Calculations on Al8 Cu3 Re8 in I4/mmm, no. 139 (no spin) with r²SCAN yield a D_calc of 11.55 g/cm3, a cohesive energy of 5.57 eV/atom and a density of states at the Fermi level of 0.37 per eV per atom.
Calculations on L21 Ru2VGa with r²SCAN yield a D_calc of 10.06 g/cm3, a cohesive energy of 5.58 eV/atom and a density of states at the Fermi level of 0.13 per eV per atom.
Calculations on B1 Hf2 Lu2 S3 in P-3m1, no. 164 with GGA-PBE yield a calculated energy band gap of 0.00 eV.
Calculations on Ir2 Sn1 Zr2 in P4/mbm, no. 127 with r²SCAN yield a formation energy ΔEcp relative to the most competing phases of 62 meV/atom.